Calculated properties

Si0.5Ge0.5(100)-(2×1), with one H on each dimer atom, reaction Si-H* + Hf(NMe2)4 → Si-NMe2* + HfH(NMe2)3 (Hf(NMe2)4 = tetrakis(dimethylamido)hafnium), 1.22 nm² cell
functional: ωB97M-V//r2SCAN+rVV10
remark: r2SCAN+rVV10 missed its lab check on barriers; an approximate top, which may be no true saddle; one random arrangement of the alloy
activation barrier (from the adsorbed state): 0.79 eV
transition-state energy (relative to the separated reactants): -0.01 eV

amorphous HfO₂ with 6.7 OH/nm², reaction [C6H6N]* + ZrCl4 → Cl* + [C6H6N]ZrCl3 at a full inhibitor layer of aniline (bound by aniline + OH* → C6H6N* + H2O; 4.2 per nm²), less one molecule per cell,, supercell area 1.19 nm², p_gas = 10 Pa
functional: transition-state theory on r2SCAN+rVV10
remark: not checked against measurements; from a constrained structure, not a true saddle; in the adsorbed product the ligand only bridges to the surface; one patch of a glass that a learned potential made; the constraint may raise the top; the products lie above the transition state; with estimated vibrations
log10 of the net rate per site in s⁻¹, ignoring competing reactions (150 °C): -3.9
log10 of the net rate per site in s⁻¹, ignoring competing reactions (250 °C): -0.6
log10 of the net rate per site in s⁻¹, ignoring competing reactions (350 °C): 1.0

O-precovered Ru(0001) (θ = 0.25 ML, hcp hollows, 2×2 structure), reaction Hf(NMe2)4 → C8H23HfN4* + H* (by C-H scission, on the surface's metal atoms; Hf(NMe2)4 = tetrakis(dimethylamido)hafnium) at a full inhibitor layer of (dimethylamino)trimethylsilane (bound by SiMe3(NMe2) → SiC3H9* + C2H6N*; 1.1 per nm²), supercell area 1.76 nm², p_gas = 10 Pa
functional: transition-state theory on r2SCAN+rVV10
remark: not checked against measurements; the inhibitors move aside, over an unknown barrier; with estimated vibrations
log10 of the prefactor of the reaction from the adsorbed state in s⁻¹ (250 °C): 9.7
log10 of the rate constant of the reaction from the adsorbed state in s⁻¹ (250 °C): 1.0

clean NiAl(110), reaction Hf(MeCp)2Me(OMe) → Hf(MeCp)2(OMe)* + Me* (Hf(MeCp)2Me(OMe) = methoxo(methyl)bis(methylcyclopentadienyl)hafnium), supercell area 0.92 nm², p_gas = 10 Pa
functional: transition-state theory on r2SCAN+rVV10
remark: this method missed its lab check on sticking probabilities; the product can fall back, so it assumes a further step that takes 1 s; with estimated vibrations
log10 of the net rate per site in s⁻¹, ignoring competing reactions (150 °C): -6.2
log10 of the net rate per site in s⁻¹, ignoring competing reactions (250 °C): -8.3
log10 of the net rate per site in s⁻¹, ignoring competing reactions (350 °C): -9.7
log10 of the net rate per site in s⁻¹, ignoring competing reactions (450 °C): -10.7

amorphous SiO₂ with 4.1 OH/nm², reaction O-[C3H9Si]* + AlHMe2 → O-AlHMe* + [C3H9Si]Me (AlHMe2 = hydridodimethylaluminium) at a full inhibitor layer of (dimethylamino)trimethylsilane (bound by SiMe3(NMe2) + H* → SiC3H9* + C2H7N; 2.8 per nm²), less one molecule per cell,, simulation cell cross-section 1.45 nm²
functional: r2SCAN+rVV10
remark: one patch of a glass that a learned potential made; the slab has a lower form
Bader charge of the reacting O atom at the transition state: -1.72 e
Bader charge of the reacting Si atom at the transition state: 2.88 e
Bader charge of the reacting Al atom at the transition state: 2.43 e
Bader charge of the reacting C atom at the transition state: -0.76 e

clean W(110), reaction [C6H5O]* + HfCl4 → Cl* + [C6H5O]HfCl3* at a full inhibitor layer of phenol (bound by phenol → C6H5O* + ½ H2; 2.7 per nm²), simulation cell cross-section 1.48 nm²
functional: r2SCAN+rVV10
remark: not checked against measurements; the top may be a constrained point on the way into the layer
transition-state energy (relative to the separated reactants): -0.59 eV

clean Cu(111), reaction Rh(acac)3 → C15H20O6Rh* + H* (by C-H scission; Rh(acac)3 = tris(acetylacetonato)rhodium), simulation cell cross-section 1.48 nm²
functional: r2SCAN+rVV10
remark: not checked against measurements
reaction energy (from the separated reactants to the adsorbed products): -1.14 eV

disordered RuO2 layer on Ru(0001), with 3.8 OH per nm² (a model of ruthenium's native oxide), carrying the product of O-H* + MoO2Br2 → O-MoO2Br* + HBr, reaction MoO2Br* + H2 → MoHO2* + HBr, simulation cell cross-section 1.57 nm²
functional: optB88-vdW//r2SCAN+rVV10
remark: not checked against measurements; its electronic state is in doubt; one patch of a glass that a learned potential made
activation barrier (from the adsorbed state): 1.42 eV
transition-state energy (relative to the separated reactants): 1.31 eV
reaction energy (from the separated reactants to the adsorbed products): 1.05 eV
reaction energy (from the separated reactants to the separated products): 1.39 eV
desorption energy of the gaseous product: 0.34 eV

amorphous Al2O3 with 7.2 OH per nm², carrying the product of O-H* + RuCpEt(CO)2 → O-RuEt(CO)2* + CpH, reaction RuEt(CO)2* + H2 → RuH(CO)2* + C2H6, supercell area 1.11 nm², p_gas = 10 Pa
functional: transition-state theory on ωB97M-V//r2SCAN+rVV10
remark: not checked against measurements; a higher saddle may lie on the way; one patch of a glass that a learned potential made; the precursor's own reaction is doubtful; the slab has a lower form
Arrhenius activation energy of the reaction from the adsorbed state (250 °C): 0.43 eV
log10 of the rate constant of the reaction from the adsorbed state in s⁻¹ (250 °C): 5.7
log10 of the reverse rate constant in s⁻¹ (250 °C): 2.4
log10 of the reaction probability per collision (250 °C): -7.0

bare TiN(100), reaction [C8H17O3P]H* + MoCl5 → [C8H17O3P]MoCl4* + HCl at a full inhibitor layer of octylphosphonic acid (bound by OctPO3H2 → PC8H18O3* + ½ H2; 5.0 per nm²), less one molecule per cell,, 1.78 nm² cell, gas at 10 Pa
functional: transition-state theory on rev-vdW-DF2//r2SCAN+rVV10
remark: not checked against measurements; an unconfirmed saddle; each molecule is taken to wait as the bound ion; with estimated vibrations
log10 of the reverse rate constant in s⁻¹ (400 °C): 7.8
log10 of the reaction probability per collision (400 °C): -10.8

clean Mo(110), MoO2Cl2 adsorbed on a full inhibitor layer of benzoic acid (bound by PhCOOH → C7H5O2* + ½ H2; 2.0 per nm²), less one molecule per cell,, simulation cell cross-section 1.54 nm²
functional: optB88-vdW//r2SCAN+rVV10
remark: not checked against measurements
molecular adsorption energy (negative if bound): -5.09 eV

amorphous Si₃N₄ with 4.3×10¹⁴ cm⁻² NH₂ and 4.3×10¹⁴ cm⁻² NH, reaction C8H18O3P* + H* → C8H18 + HO3P* at a full inhibitor layer of octylphosphonic acid (bound by OctPO3H2 + NH2* → PC8H18O3* + NH3; 4.3 per nm²), simulation cell cross-section 1.16 nm²
functional: HSE06-D3(BJ)//r2SCAN+rVV10
remark: r2SCAN+rVV10 missed its lab check on layers' densities and losses; its edge-sharing tetrahedra may be unusually reactive; one patch of a glass that a learned potential made; the slab has a lower form
activation barrier: 3.06 eV

Cu(100), with half a layer of Cl in fourfold hollows (c(2×2)) versus amorphous HfO2 with 6.7 OH per nm², initial uptake of MoO2Cl2 with no inhibitor, partial pressure of the precursor: 10 Pa
functional: transition-state theory on optB88-vdW//r2SCAN+rVV10 (no better than guessing on published processes)
remark: r2SCAN+rVV10 missed its lab check on sticking probabilities; first steps on ideal surfaces, not a film's selectivity; one patch of a glass that a learned potential made; the limits are for a further step that takes 1 s or no time; this approach missed its lab check on selectivity; uptake on Cl-covered Cu is rough
lower limit of log10 of the uptake rate on Cl-covered Cu over that on HfO2 (250 °C): -20.6
lower limit of log10 of the uptake rate on Cl-covered Cu over that on HfO2 (400 °C): -19.6
lower limit of log10 of the uptake rate on Cl-covered Cu over that on HfO2 (550 °C): -18.9
upper limit of log10 of the uptake rate on Cl-covered Cu over that on HfO2 (250 °C): -9.1
upper limit of log10 of the uptake rate on Cl-covered Cu over that on HfO2 (400 °C): -8.1
upper limit of log10 of the uptake rate on Cl-covered Cu over that on HfO2 (550 °C): -7.4

pristine Si–Co–Si trilayer-terminated CoSi₂(111), reaction Hf(NMe2)4 → C8H23HfN4* + H* (by C-H scission; Hf(NMe2)4 = tetrakis(dimethylamido)hafnium) at a full inhibitor layer of butanethiol (bound by BuSH → C4H9S* + H*; 3.6 per nm²), simulation cell cross-section 1.10 nm²
functional: r2SCAN+rVV10
remark: not checked against measurements; from a constrained structure, not a true saddle
transition-state energy (relative to the separated reactants): 1.28 eV
activation barrier (from the adsorbed state): 2.13 eV
shift of the transition-state energy by the inhibitor (inhibited less uninhibited surface, each at its best site): 3.89 eV

Mo native oxide, modeled as a-MoO₃ with 4.1 OH/nm², reaction O-H* + MoCl5 → O-MoCl4* + HCl at a full inhibitor layer of acetic acid (bound by AcOH + OH* → C2H3O2* + H2O; 4.1 per nm²), less one molecule per cell,, supercell area 1.46 nm², p_gas = 10 Pa
functional: transition-state theory on rev-vdW-DF2//r2SCAN+rVV10
remark: not checked against measurements; a structure isn't fully relaxed; from a constrained structure, not a true saddle; one patch of a glass that a learned potential made; the products lie above the transition state; the reference layer relaxed to a lower form; with estimated vibrations
log10 of the reaction probability per collision (400 °C): -2.1

amorphous TiO₂ with 4.1 OH/nm², reaction O-[C3H9Si]* + HfCl4 → O-HfCl3* + [C3H9Si]Cl at a full inhibitor layer of (dimethylamino)trimethylsilane (bound by SiMe3(NMe2) + H* → SiC3H9* + C2H7N; 3.4 per nm²), supercell area 1.46 nm², p_gas = 10 Pa
functional: transition-state theory on ωB97M-V//r2SCAN+rVV10
remark: not checked against measurements; from a constrained structure, not a true saddle; includes a rearrangement of the surface; one patch of a glass that a learned potential made; the top may be a constrained point on the way into the layer; with estimated vibrations
log10 of the reverse rate constant in s⁻¹ (250 °C): 0.8

OH-terminated wz-CoO(0001), 5.7 bridge-bonded OH per nm², a model for cobalt's native oxide, reaction Ru(cymene)(chd) → Ru(cymene)* + chd (Ru(cymene)(chd) = (1,3-cyclohexadiene)(p-cymene)ruthenium), supercell area 1.40 nm², p_gas = 10 Pa
functional: transition-state theory on optB88-vdW//r2SCAN+rVV10
remark: r2SCAN+rVV10 missed its lab check on sticking probabilities; a higher saddle may lie on the way; a lower path may exist; the saddle covers only part of the step; this method nearly closes the oxide's gap; with estimated vibrations
log10 of the rate constant of the reaction from the adsorbed state in s⁻¹ (250 °C): -2.1

H-terminated Si(100)-(2×1), one H per surface dimer atom, bis(cyclopentadienyl)nickel adsorbed, simulation cell cross-section 1.18 nm²
functional: HSE06-D3(BJ)//r2SCAN+rVV10
remark: not checked against measurements
molecular adsorption energy (negative if bound): -0.60 eV

bare c-TaN(100) (distorted), reaction Ta(NMe2)5 → Ta(NMe2)4* + NMe2* (Ta(NMe2)5 = pentakis(dimethylamido)tantalum) at a full inhibitor layer of bis(dimethylamino)dimethylsilane (bound by SiMe2(NMe2)2 → SiC4H12N* + C2H6N*; 1.3 per nm²), supercell area 1.54 nm², p_gas = 10 Pa
functional: transition-state theory on rev-vdW-DF2//r2SCAN+rVV10
remark: not checked against measurements; a product has no bond to the surface, and might desorb; from a constrained structure, not a true saddle; its electronic state is in doubt; the ideal slab's distortion is peculiar to this cell; with estimated vibrations
log10 of the reverse rate constant in s⁻¹ (250 °C): 4.0

hydroxylated monoclinic ZrO₂(-111), with 4.5 bridging OH per nm², carrying the product of O-H* + MoOF₄ → O-MoOF₃* + HF, reaction MoOF3* + H2 → MoHOF2* + HF, supercell area 1.33 nm², p_gas = 10 Pa
functional: transition-state theory on r2SCAN+rVV10
remark: not checked against measurements; the saddle may be that of another motion
log10 of the reverse rate constant in s⁻¹ (250 °C): 11.1
log10 of the reaction probability per collision (250 °C): -15.5